{"formula": "GaSb (gallium antimonide)", "sg": "F-43m", "case": "lattice Sb atom given an initial recoil energy, bonded to 4 Ga, 144-atom cell at 0 K, kicked along [0.17 -1 0.01], 48° from pointing at a bonded neighbour, on a line that passes 1.8 Å from the Ga atom 4.8 Å ahead, one trajectory after a recoil of 15.7 eV", "xc": "r²SCAN molecular dynamics", "potential energy over the perfect crystal's (at 7.46 fs) [eV]": 0.63, "potential energy over the perfect crystal's (at 12.1 fs) [eV]": 1.53, "potential energy over the perfect crystal's (at 16.91 fs) [eV]": 2.63, "potential energy over the perfect crystal's (at 24.56 fs) [eV]": 4.07, "potential energy over the perfect crystal's (at 35.72 fs) [eV]": 4.91, "potential energy over the perfect crystal's (at 50.94 fs) [eV]": 5.90}
{"formula": "gaseous SiMe3(OAc)", "case": "name: (acetato)trimethylsilane", "xc": "binary-encounter-Bethe (BEB) theory on G0W0 levels//ωB97X-D3(BJ)", "remark": "not checked against measurements", "total electron-impact ionization cross section at 100 eV [Å²]": 20.0, "total electron-impact ionization cross section at 200 eV [Å²]": 16.1, "total electron-impact ionization cross section at 500 eV [Å²]": 9.50, "total electron-impact ionization cross section at 1000 eV [Å²]": 5.77}
{"formula": "cluster of 5 zinc atoms on the tungsten (110) surface with half a monolayer of oxygen ordered (2×1) in threefold hollow sites", "case": "unreacted with the surface", "xc": "RPBE", "remark": "the same calculation in r2SCAN+rVV10 missed its lab check; a larger cell may hold a lower, longer shape; the flat form isn't level", "energy of the heaped or upright form less the flat-lying form [eV]": 0.17}
{"formula": "NiCl2 surface with (10-14) orientation", "case": "reaction Ni(acnac)* + Cl* → Ni vacancy + NiCl(acnac)(g) (acnac = 4-iminopent-2-en-2-olate) at a top Ni atom (originally bonded to 5 Cl), 1.44 nm² cell", "xc": "RPBE//r²SCAN+rVV10", "remark": "not checked against measurements; another spin state is close in energy", "desorption energy of the etch product [eV]": 0.43}
{"formula": "surface reaction NH3(ads) + Cl(ads) → NH2(ads) + HCl(ads) on Mo(321) bearing 7.2 preadsorbed Cl per nm²", "case": "1.11 nm² cell", "xc": "RPBE//rev-vdW-DF2", "remark": "the barrier may be too high, as the path starts above the reactants' lowest state; the layer rearranges into a higher form than its reference, and a lower one may exist", "activation barrier from the separately adsorbed reactants [eV]": 2.19, "reverse activation barrier from the separately adsorbed products [eV]": 1.07}
{"formula": "an O vacancy near the interface of Al2SiO5 on GaN(0001)", "case": "1.5 Å into the amorphous Al2SiO5 from interface 2, the N face, (000-1), of GaN against Al2SiO5, at a site bonded to 2 Al + 1 Si", "xc": "HSE06", "remark": "one site in one model; one charge is only metastable; the defect moves or rebonds away from this site; its rebonding leaves an atom further out short of a bond; a lower structure may be missing; this method missed its lab check; includes rebonding", "mass-weighted displacement ΔQ between the charge states (+2/0) [amu^½ Å]": 13.8}
{"formula": "low-density non-crystalline SiO2", "case": "reaction Si-O + H2 → Si-H + H-O of one molecule with one Si-O bond, at one 1.64 Å bond picked for a low product, with the attacked Si bonded to 4 O, and the leaving O to 2 Si at an angle of 134° to the bond", "xc": "PBE0-D3(BJ) on r²SCAN+rVV10 geometries", "remark": "barely checked against measurements; the glass is a bond-switching model; probably about 0.2 eV too low, to judge by coupled cluster on molecules", "transition-state energy (relative to the free gas and the empty glass) [eV]": 2.23, "activation barrier (from the molecule's lowest state beside the bond) [eV]": 2.36}
{"formula": "silicon dangling bond back-bonded to three silicon atoms near the interface of HfO2 with Si(001)", "case": "0.7 Å into the Si from interface 2, the lower (001) face of Si against HfO2, total charge 0, reaction: Si-H + HF → Si-F + H2", "xc": "HISS", "remark": "one path at one site in one model; not checked against measurements", "energy of the initial state relative to the neutral passivated site alone and HF in the gas [eV]": -0.44, "energy of the transition state relative to the neutral passivated site alone and HF in the gas [eV]": 1.23, "energy of the final state relative to the neutral passivated site alone and HF in the gas [eV]": -1.20, "reaction energy from separated reactants to separated products [eV]": -1.28}
{"formula": "the reaction Rh(MeCp)(chd)* → Rh(cyclo[C(CH2)CHCHCHCH])(chd)* + H* on Rh(211) precovered with 11.2 H per nm²", "case": "1.78 nm² cell, chd: 1,3-cyclohexadiene", "xc": "r²SCAN+rVV10//rev-vdW-DF2", "remark": "the same calculation in rev-vdW-DF2 missed its lab check on clean surfaces' barriers; the saddle has no imaginary mode on a rigid slab; the slab's lower magnetic state isn't used", "energy of the transition state relative to the gas-phase reactant [eV]": -2.35, "energy of the transition state less that on the clean surface, both relative to the gas [eV]": 0.92}
{"formula": "O_i near the a-Al2O3/a-SiO2 interface", "case": "2.7 Å into the amorphous Al2O3 from interface 1, bonded to 1 Al + 1 Si at charge 0, bonded to 3 Al at charge -2", "xc": "HSE06", "remark": "one site in one model; its depth differs with its charge; this method missed its lab check", "isotropic O-17 hyperfine coupling of the atom with the most spin (charge state -1) [MHz]": -61.1}
{"formula": "amorphous indium zinc oxide with an atomic In:Zn ratio of 1:2", "case": "In atom (with a share of the trapped electrons; neighbours O at 2.09, 2.11 and 2.13 Å; nearest metal Zn at 2.74 Å; 1.59 Å from the defect) at an O vacancy (charge 0; the missing O was bonded to 2 In and 1 Zn; nearest metals In at 1.6 Å, Zn at 1.6 Å, In at 2.1 Å, Zn at 2.9 Å and Zn at 3.2 Å)", "xc": "LAK on r²SCAN geometries", "remark": "such values missed their lab check, which had only other elements; a learned potential made the glass", "quadrupole coupling C_Q of ¹¹⁵In [MHz]": -117, "field-gradient asymmetry η": 0.34}
{"formula": "N on O's site with added H near the interface of amorphous Al2O3 on β-Ga2O3(-201)", "case": "1.1 Å into the β-Ga2O3 from interface 1", "xc": "TASK", "remark": "one site in one model; a metastable level in HSE06; the passivant doesn't stay bonded at the defect; its depth differs with its charge; the same calculation in HSE06 missed its lab check", "transition level above valence band of β-Ga2O3 (+1/0) [eV]": 0.35}
{"formula": "wurtzite GaN", "sg": "P63mc", "case": "Mn on Ga's site next to Sn on Ga's site, net spin 4 μB at charge +1 and 5 μB at charge 0", "xc": "DD-r²SCAN", "remark": "such values missed their lab check", "vertical emission energy if radiative (electron capture at charge +1) [eV]": 1.59, "vertical photoionization energy (electron release from charge 0) [eV]": 2.96, "vertical emission energy if radiative (hole capture at charge 0) [eV]": 0.73, "vertical photoionization energy (hole release from charge +1) [eV]": 2.10}
{"formula": "theta-alumina", "case": "vacancy–calcium defect pair (V_Al–Ca_Al), in the lowest form on its migration path", "xc": "r²SCAN", "remark": "depends on the cell's size; a rival form or path lies close; not checked against measurements", "lowest principal value of the elastic dipole (positive if it expands the crystal) (charge -4, Fermi level at the valence band top) [eV]": -3.0, "middle principal value of the elastic dipole (positive if it expands the crystal) (charge -4, Fermi level at the valence band top) [eV]": 18.0, "highest principal value of the elastic dipole (positive if it expands the crystal) (charge -4, Fermi level at the valence band top) [eV]": 35.3}
{"formula": "SiBr2I(ads) on the mixed Sc–Si termination of ScSi(010) (unit cell edges c < a < b)", "xc": "optB88-vdW//rev-vdW-DF2", "remark": "the same calculation in rev-vdW-DF2 missed its lab check; some starts fell apart, so it may be short-lived", "formation energy (against HBr(g), SiH4(g), HI(g) and H2(g)) [eV]": -5.22}
{"formula": "2-atom Mn nucleus on a Ti(0001) substrate", "case": "lowest flat-lying form", "xc": "PBEsol", "remark": "includes a change of the slab's own moment; the program warned about an electronic state; the slab's magnetism may be an artefact; its magnetic state differs between methods", "shortest Mn-Mn distance within the cluster [Å]": 2.46, "shortest distance to a surface Ti atom [Å]": 2.21, "net Hirshfeld spin moment on the cluster [μB]": 4.0, "adhesion energy against the free cluster frozen in this shape (positive if bound) [eV]": 6.56}